PBEsol on HSE06 geometries gives the Sn<sub>Hf</sub>–N<sub>O</sub> center in monoclinic HfO<sub>2</sub> (P2<sub>1</sub>/c, no. 14) (charge 0, spin 1/2, on the O site with 3 Hf at a mean 2.08 Å, about C1 symmetry, nucleus: O with 3 Hf at 2.04 to 2.15 Å, 2.75 Å from the atom with the most spin) (remark: this charge is never the stable one) an isotropic ¹⁷O hyperfine coupling a of -11.7 MHz, an axial ¹⁷O hyperfine coupling b (A∥ = a + 2b) of -8.27 MHz, a quadrupole coupling eQVzz/h of ¹⁷O of 0.86 MHz and a net spin on the atom (in its Voronoi cell) of 0.052 electrons.